Computed values

rSCAN run on Ru2PtAgAl4 in R-3m finished: volume per atom = 14.0 Å3/atom
PBEsol run on LaRu2As2 in I4/mmm finished: DOS within ~0.2 eV of EF = 0.494 states/eV per atom
PBEsol run on Ga4AlN5 in R3m, +2.25% shear deformation between [1-100] and [0001] finished: harmonic mean of the directional hole effective masses = 0.449 m0, total energy per atom referenced to zero strain = 1.633 meV/atom, stress in shear = 2.067 GPa
LDA run on Ge2SSe in Pmn21 finished: harmonic mean of the directional hole effective masses = 0.268 m0, Hill-averaged shear modulus GH = 30.99 GPa, VRH-averaged elastic modulus E = 76.44 GPa, νH = 0.233
PET-OMAD-S (machine-learned potential) run on Zr2RuNb2N5 in R3m (remark: without LO-TO splitting) finished: maximum zone-center phonon frequency (no LO-TO splitting) = 626 cm⁻¹
PBEsol run on HfZr3O8 in P-42m, biaxially strained by -1% in the (110) plane (remark: without LO-TO splitting) finished: maximum zone-center phonon frequency (no LO-TO splitting) = 710 cm⁻¹
PBEsol run on MoFeSn in P63/mmc, biaxially strained by -3% in the (0001) plane finished: cell parameter a = 4.329 Å, c = 5.444 Å, volumetric mass density = 10.17 g cm⁻³, mean distance to the closest neighbouring atom = 2.574 Å, min. Mo–1NN distance = 2.722 Å, first-shell Mo bond distance (max.) = 2.846 Å
rev-vdW-DF2 run on Sn4C3Ge in P3m1 finished: formation enthalpy = 0.75 eV atom⁻¹